{"compound": "Ti2InS(11-20) surface", "space_group": "R3m", "system": "10.0 Å thick", "method": "HSE06 hybrid DFT", "work function [eV]": 3.50}
{"compound": "TiW2NbO8(010) surface", "space_group": "Cmm2", "system": "10.3 Å thick", "method": "HSE06 hybrid DFT", "work function [eV]": 3.96}
{"compound": "Mg4Ga2N(110) surface", "space_group": "I4_1/amd", "system": "6.0 Å thick", "method": "HSE06 hybrid DFT", "work function [eV]": 3.42}
{"compound": "Au2CuSn4(110) surface", "space_group": "C2/m", "system": "3.9 Å thick", "method": "GGA-PBEsol", "work function [eV]": 4.32}
{"compound": "Zr3ZnO(110) surface", "space_group": "Cmcm", "system": "12.9 Å thick", "method": "DFT-LDA", "work function [eV]": 2.85}
{"compound": "CaNiSi3(100) surface", "space_group": "I4mm", "system": "4.0 Å thick", "method": "BEEF-vdW", "work function [eV]": 4.33}
{"compound": "PbSn5Se6(010) surface", "space_group": "C2/m", "system": "19.0 Å thick", "method": "r2SCAN+rVV10", "work function [eV]": 4.36}
{"compound": "VTaCSe2", "system": "Br substituting for Se (next to 3 Ta) in a sheet, 12.5% Br", "method": "GGA-PBEsol", "remark": "doubtful", "work function [eV]": 4.37}
{"compound": "SrAu2AgAl2(10-10) surface", "space_group": "P-3m1", "system": "11.5 Å thick", "method": "TM", "work function [eV]": 4.24}
{"compound": "LaAu6(001) surface", "space_group": "C2/c", "system": "8.9 Å thick", "method": "HSE06 hybrid DFT", "work function [eV]": 4.67}
{"compound": "MnAu2Zn", "system": "film with its surfaces parallel to the (110) planes, ≈9 Å thick, Au → Pt substitution at the outermost Au sites", "method": "AM05", "work function [eV]": 4.58}
{"compound": "Mg5Zn(11-20) surface", "space_group": "P-6m2", "system": "7.8 Å thick", "method": "DFT-LDA", "work function [eV]": 3.14}
{"compound": "Ba2Pt2Al", "space_group": "R-3m", "system": "(10-11) surface, 15.0 Å film", "method": "MS0", "remark": "doubtful: the cells may differ in a second way, such as a distortion that only some of them made, so their differences needn't come from the stated change", "work function [eV]": 2.85}
{"compound": "Ti6In2O(10-10) surface", "space_group": "P-3m1", "system": "10.2 Å thick", "method": "DFT-LDA", "work function [eV]": 4.33}
{"compound": "Pd8AuIn2(001) surface", "space_group": "Immm", "system": "18.0 Å thick", "method": "HISS", "work function [eV]": 4.77}
{"compound": "ZrPd6Au2(100) surface", "space_group": "C2/m", "system": "4.2 Å thick", "method": "GGA-PBEsol", "work function [eV]": 5.18}
{"compound": "Co5Ga4Al(110) surface", "space_group": "P4/mmm", "system": "8.0 Å thick", "method": "r2SCAN meta-GGA", "work function [eV]": 4.92}
{"compound": "AgSbTe2", "space_group": "C2/m", "system": "(010) surface, 6.5 Å film", "method": "r2SCAN meta-GGA", "work function [eV]": 4.71}
{"compound": "CsVSe3(110) surface", "space_group": "C222_1", "system": "6.5 Å thick", "method": "r2SCAN meta-GGA", "work function [eV]": 3.93}
{"compound": "NiGe", "system": "film with its surfaces parallel to the (10-10) planes, ≈10 Å thick, Ni → Co substitution at the outermost Ni sites", "method": "DFT-LDA", "work function [eV]": 4.65}
{"compound": "PdTaF6", "space_group": "C2/m", "system": "nanosheet, 1L nanosheet", "method": "vdW-DF3-opt2", "work function [eV]": 6.40}
{"compound": "HfTaCN", "space_group": "P3m1", "system": "(11-20) surface, 6.2 Å film", "method": "HSE06 hybrid DFT", "work function [eV]": 3.85}
{"compound": "MgZn2(001) surface", "space_group": "C2/c", "system": "12.1 Å thick", "method": "r2SCAN meta-GGA", "work function [eV]": 3.80}
{"compound": "Sr2Ag2Ga(010) surface", "space_group": "C2/c", "system": "12.1 Å thick", "method": "optB88-vdW", "work function [eV]": 2.10}
{"compound": "GdPdAl", "system": "film with its surfaces parallel to the (10-10) planes, ≈12 Å thick, Gd → Lu substitution at the outermost Gd sites", "method": "HSE06 hybrid DFT", "work function [eV]": 3.25}
{"compound": "CuFeSb(100) surface", "space_group": "P4/nmm", "system": "5.8 Å thick", "method": "r2SCAN meta-GGA", "work function [eV]": 4.47}
{"compound": "Cu2PSe4", "space_group": "I-42m", "system": "(101) surface, 4.8 Å film", "method": "r2SCAN meta-GGA", "work function [eV]": 5.58}
{"compound": "Pd2NiTe2(010) surface", "space_group": "Ibam", "system": "16.9 Å thick", "method": "r2SCAN meta-GGA", "work function [eV]": 4.63}
{"compound": "CoNiCuAl3(110) surface", "space_group": "P4mm", "system": "6.1 Å thick", "method": "DFT-LDA", "work function [eV]": 4.88}
{"compound": "L12 MnNi3(311) surface", "system": "5.3 Å thick", "method": "vdW-DF", "work function [eV]": 3.99}
{"compound": "MgZrPtPd(110) surface", "space_group": "F-43m", "system": "13.7 Å thick", "method": "r2SCAN meta-GGA", "work function [eV]": 3.92}
{"compound": "Hf2AlC MAX phase", "space_group": "P63/mmc", "system": "(10-10) surface, 11.2 Å film", "method": "r2SCAN+D3(BJ)", "work function [eV]": 3.87}